Simulation summary

Compound & Theory & Theoretical band gap [eV] \\
\hline
K2NiF4-type Ba2ZrS4 & r2SCANh & 1.45 \\